First-principles data

| crystal | space group | theory | result |
|---|---|---|---|
| monoclinic Li$_2$MoO$_3$ | No. 12 | r2SCAN+U | maximum local magnetic moment 1.01 μ_B; magnetic polarization J 0.00 T; energetic preference for ferromagnetism over the lowest-lying alternative ordering -100 meV per magnetic atom |
| orthorhombic GdReB$_2$ | No. 62 | DFT (r2SCAN) | maximum local magnetic moment 6.98 μ_B; magnetic polarization J 1.59 T; magnitude of the spin polarization at the Fermi level 26 %; energetic preference for ferromagnetism over the lowest-lying alternative ordering 8 meV per magnetic atom |
| orthorhombic Ce$_3$Ni$_2$Sn$_7$ | No. 65 | DFT (r2SCAN) | D$_{calc}$ 7.84 g cm⁻³; ΔE vs. competing phases -11 meV atom⁻¹; cohesive energy per atom 4.28 eV atom⁻¹; N(E$_F$) 0.44 per eV per atom |
| monoclinic Na$_2$Cu$_2$TiSe$_4$ | No. 8 | DFT (PBE) | magnetic moment 0.00 μB/atom |